First-principles data

SiHF3 (Cmc21), at 6 GPa / rVV10 (remark: without LO-TO splitting) / highest Γ-point phonon frequency 2394 cm⁻¹
SrRhGe3 (I4mm) / SevenNet-0 (machine-learned potential) / mean atomic volume 21 Å³/atom
Na2ZnSiS2Se2 (Fmm2), (010)-plane biaxial strain: +1.2% / PBEsol / mean atomic volume 24 Å³/atom
MgIn2SnAs4 (I-42m), +0.5% biaxial strain in the (001) plane / HSE06 / calculated minimum direct band gap 0.793 eV / energy difference ΔE with respect to the unstrained lattice 0.326 meV per atom / ⟨σ∥⟩ (tension positive) 0.370 GPa
Ta2Si3C5 (P3m1), -2.25% axial strain in the [0001] direction / SevenNet-l3i5 (machine-learned potential) / lowest optical-branch frequency at the BZ center (negative for an imaginary mode) 49.17 cm⁻¹
Ga4AlAsSb4 (R3m) / OFR2 (remark: doubtful: it includes the strain energy of another functional's geometry) / E_f -0.2 eV/atom
WVSe3Te (P3m1), in the unit cell of WMoSe3Te / HSE06+D3(BJ) / net spin moment 0.2 μB per atom
ordered MoSi0.5Ge1.5 (Amm2) / WC / density of states within about 0.2 eV of the Fermi energy 0.181 states/eV per atom